Computed values

Compound & System & Method & Remark & Result \\
\hline
amorphous solid Ti54Al36O10 & rapidly cooled from the liquid state & PBEsol & a learned potential made the glass & minimum O–O nearest-neighbour separation 2.40 Å; shortest O–Al nearest-neighbor distance 1.99 Å; shortest O–Ti nearest-neighbor distance 1.90 Å; minimum Al–Al nearest-neighbour separation 2.46 Å; shortest Al–Ti nearest-neighbor distance 2.50 Å; minimum Ti–Ti nearest-neighbour separation 2.29 Å \\
reaction Cu(hfac)2* → Cu(hfac)* + hfac* on Al-terminated θ-CuAl2(001) precovered with 10.9 H per nm² & 1.83 nm² cell, hfac: hexafluoroacetylacetonate & harmonic transition-state theory on rev-vdW-DF2 & this method missed its lab check on clean surfaces' barriers; the surface itself rearranges; the layer rearranges into a higher form than its reference, and a lower one may exist; it may split as it lands; the saddle has no imaginary mode on a rigid slab; may be too fast, as any rise to the separated fragments isn't counted & log10 of the forward rate coefficient in s⁻¹ at 200 °C 12.0; log10 of the forward rate coefficient in s⁻¹ at 300 °C 12.1; log10 of the forward rate coefficient in s⁻¹ at 400 °C 12.1 \\
amorphous gallium zinc oxide with an atomic Ga:Zn ratio of 2:1 & Ga atom (bonded to 4 O; 3.68 Å from the defect) at interstitial H (charge +1; as a hydroxyl; nearest metals Ga at 2.3 Å, Ga at 2.6 Å, Ga at 2.7 Å, Ga at 3.1 Å and Ga at 3.3 Å) & LAK on r²SCAN geometries & such values missed their lab check; a learned potential made the glass; includes a lasting rearrangement of the glass & ⁷¹Ga quadrupolar coupling constant C_Q -11.7 MHz \\
In-Ga-Zn oxide (amorphous, 4:1:1 metal atomic ratio) & Zn atom (neighbours O at 1.95, 1.96, 1.97 and 2.00 Å; nearest metal In at 3.02 Å; 2.5 Å from the defect) at interstitial H (charge +1; as a hydroxyl; nearest metals Zn at 2.5 Å, In at 2.6 Å, In at 2.6 Å, In at 3.3 Å and Zn at 3.4 Å) & r2SCAN & such values missed their lab check; a learned potential made the glass & ⁶⁷Zn quadrupolar coupling constant C_Q 14.6 MHz; quadrupole asymmetry parameter η 0.66 \\